Calculated properties

We ran r²SCAN with HSE06 band edges on an O monovacancy (VO) in magnesium palladium platinum oxide MgPd$_{2}$PtO$_{6}$ in #65 (lattice site 8p, (x, y, z) = (0.21, 0.37, 0), equilibrated with the compound's predicted decomposition products) and found that its defect formation energy with E$_{F}$ halfway between the VBM and CBM is 1.49 eV.